We ran SevenNet-0 (machine-learned potential) on CsRbAu2O4 (space group Amm2) (at a pressure of 3 GPa) and found that its volume is 21.6 Å³ per atom. We ran LDA on Y2Ag2Se3S (space group Cm) and found that its volume is 23.2 Å³ per atom. We ran PBEsol on Ga6P3As2Sb (space group P-4m2) (fixed In6P3As2Sb cell) and found that its calculated band gap is 0.00 eV. We ran HSE06+D3 on AsAt3 (space group R-3) (at a pressure of 1.5 GPa) and found that its calculated band gap is 1.99 eV. When Hf4S5Te3 (space group Pm) (ε_[100] = -0.8%, uniaxial) is calculated with LDA, the density of states within about 0.4 eV of the Fermi level is 0.157 states/eV per atom. We ran r²SCAN on InSiP (space group R3m) (remark: without LO-TO splitting) and found that its top optical phonon is 468 cm⁻¹. When titanium trialuminide (space group P4/mmm) is calculated with PBEsol, the resistivity times mean free path, ρλ (in the basal plane) is 9.601 10⁻¹⁶ Ω m² and the resistivity times mean free path, ρλ (along c) is 9.784 10⁻¹⁶ Ω m². When KLiZnTe2 (space group I-4m2) is calculated with PET-OMAD-S (machine-learned potential) (remark: without LO-TO splitting), the top optical phonon is 341 cm⁻¹. When Mg5Cu3 (space group Cmmm) is calculated with PBEsol, the volume is 16.5 Å³ per atom. We ran PBE0-1/3 on BaB2ZrS3O3 (space group P1) and found that its volume is 17.8 Å³ per atom. When MoSi2-type FeAl2 is calculated with PBEsol (remark: doubtful: the gap is so narrow that the bands may be crossed or inverted), the calculated smallest direct gap is 0.415 eV. When H5NCl2 (space group Imm2) (at a pressure of 8 GPa) is calculated with r²SCAN+D3(BJ) (remark: without LO-TO splitting), the top optical phonon is 3300 cm⁻¹.